Computed values

the reaction Mo(N(CH3)2)* + H* → Mo* + HN(CH3)2* on Mo(321) was studied in r²SCAN+rVV10//rev-vdW-DF2 (remark: the same calculation in rev-vdW-DF2 missed its lab check; the saddle is only one stage's, and another may be higher; the barrier may be too low, as DFT didn't follow the whole path; DFT didn't follow the whole path), where its reaction barrier referenced to the separately adsorbed reactants equals 1.65 eV. the reaction CH3C(C)C(CH3)CO* + O* → CH2C(C)C(CH3)CO* + OH* on the Ru(10-15) surface was studied in r²SCAN+rVV10//rev-vdW-DF2 (remark: the same calculation in rev-vdW-DF2 missed its lab check), where its reaction barrier referenced to the separately adsorbed reactants equals 1.26 eV.